Calculated properties

RPBE against the same mixture relaxed again run on Ge2NbTi2 [P4/mbm, No. 127], compare: mixture finished: energy in RPBE above the mixture of its competing phases = 19 meV per atom